With r2SCAN+rVV10, we obtain for a neutral Fe-on-Ge antisite in Fe5Ge [P-3m1] (36-atom cell, Fe-rich) (remark: doubtful: it includes the strain energy of another functional's geometry) a formation energy of -0.31 eV.
Calculations on a neutral Ag-on-Ni antisite defect (4-fold site) in tetragonal AgNi$_5$Te$_8$ [I-4m2] (supercell size: 28 atoms, reference: pure elements) with DFT-HSE06 (remark: doubtful: it includes the strain energy of another functional's geometry) yield a formation energy of 0.09 eV.
With r2SCAN+rVV10, we obtain for a neutral Co-on-Rh antisite defect in tetragonal Mn$_4$RhCo$_3$ [I4/mmm] (supercell size: 32 atoms, reference: pure elements) a formation energy of 0.43 eV.
With DFT-HSE06, we obtain for neutral interstitial H in trigonal PdAl$_6$Ge$_2$ [P31m] (supercell size: 27 atoms, reference: pure elements) (remark: doubtful: it includes the strain energy of another functional's geometry) a formation energy of 0.50 eV.
With DFT (LDA), we obtain for the neutral Bi self-interstitial in tetragonal YBiO$_2$I$_2$ [P4mm] (supercell size: 24 atoms, reference: pure elements) a formation energy of 5.06 eV.
Calculations on a neutral Te-on-Se antisite defect (site 1 of 5) in trigonal InGa$_7$Te$_3$Se$_5$ [P3m1] (supercell size: 48 atoms, reference: pure elements) with rev-vdW-DF2 yield a formation energy of 0.41 eV.
With DFT-PBEsol, we obtain for a neutral In monovacancy (site 4 of 6) in monoclinic In$_3$N$_2$As [Cm] (supercell size: 36 atoms, reference: pure elements) a formation energy of 4.40 eV.
With DFT-PBEsol, we obtain for a neutral Sn monovacancy in rhombohedral La$_2$PbSnO$_6$ [R3] (supercell size: 40 atoms, reference: pure elements) a formation energy of 5.34 eV.
With MACE-MPA-0 (machine-learned potential), we obtain for a neutral Ti monovacancy in tetragonal Ta$_2$TiO$_6$ [P4$_2$/mnm] (supercell size: 36 atoms, reference: pure elements) a formation energy of 1.27 eV.
With SevenNet-0 (machine-learned potential), we obtain for a neutral Sn-on-In antisite (next to 1 In, 6 Ni and 2 Sn) in Ni2InSn [Pmm2] (24-atom cell, from the pure elements) a formation energy of -0.21 eV.
With SevenNet-l3i5 (machine-learned potential), we obtain for a V_F⁰ center in lacroixite (NaAlPO4F) (48-atom cell, from the pure elements) a formation energy of 5.70 eV.
With DFT-HSE06, we obtain for a neutral S-on-Ag antisite defect in orthorhombic CsMgAgS$_2$ [Cmme] (supercell size: 30 atoms, reference: pure elements) (remark: doubtful: it includes the strain energy of another functional's geometry) a formation energy of 1.68 eV.
With DFT-r2SCAN, we obtain for a neutral Al monovacancy in cubic HfMn$_4$Al [F-43m] (supercell size: 24 atoms, reference: pure elements) (remark: doubtful) a formation energy of 2.13 eV.
Calculations on a neutral In-on-Rh antisite defect in cubic YRhPdIn [F-43m] (supercell size: 32 atoms, reference: pure elements) with DFT-PBEsol yield a formation energy of 0.90 eV.
With PBEsol+D3, we obtain for a neutral S monovacancy (4-fold site) in orthorhombic CsPS$_3$ [Immm] (supercell size: 40 atoms, reference: pure elements) (remark: doubtful: it includes the strain energy of another functional's geometry) a formation energy of 1.12 eV.
Calculations on a neutral Pd monovacancy (site 2 of 5) in tetragonal Mg$_3$Pd$_{12}$Ag [P4/mmm] (supercell size: 32 atoms, reference: pure elements) with SevenNet-l3i5 (machine-learned potential) yield a formation energy of 1.22 eV.
With r2SCAN+rVV10, we obtain for a neutral W-on-Ti antisite defect (site 2 of 4) in monoclinic WTi$_8$CrC$_{10}$ [C2/m] (supercell size: 40 atoms, reference: pure elements) (remark: doubtful: it includes the strain energy of another functional's geometry) a formation energy of 1.37 eV.
Calculations on a neutral Ga-on-In antisite defect (next to 1 In and 3 S) in monoclinic InGaSTe [Pm] (supercell size: 32 atoms, reference: pure elements) with GAM (remark: doubtful: it includes the strain energy of another functional's geometry) yield a formation energy of -0.50 eV.
With DFT-r2SCAN, we obtain for the neutral Cr self-interstitial in orthorhombic CrAlSe$_3$ [Cmc2$_1$] (supercell size: 30 atoms, reference: pure elements) (remark: doubtful: it includes the strain energy of another functional's geometry) a formation energy of 0.68 eV.
With DFT-r2SCAN, we obtain for a neutral N vacancy in YScN2 [R-3m] (28-atom cell, from the pure elements) a formation energy of 3.78 eV.
With DFT-HSE06, we obtain for neutral interstitial H in trigonal TlGeSbBr$_6$ [P312] (supercell size: 27 atoms, reference: pure elements) (remark: doubtful: it includes the strain energy of another functional's geometry) a formation energy of 2.32 eV.
Calculations on a neutral Al monovacancy (site 2 of 3) in orthorhombic Ni$_6$GaAl$_5$ [Cmmm] (supercell size: 36 atoms, reference: pure elements) with optPBE-vdW (remark: doubtful: it includes the strain energy of another functional's geometry) yield a formation energy of 1.97 eV.
Calculations on neutral interstitial O in rhombohedral BaSrNCl [R3m] (supercell size: 28 atoms, reference: pure elements) with DFT-r2SCAN yield a formation energy of -2.72 eV.
With PET-OMat-S (machine-learned potential), we obtain for a neutral In-on-Ca antisite defect in tetragonal CaPdIn$_5$ [P4/mmm] (supercell size: 28 atoms, reference: pure elements) a formation energy of 2.11 eV.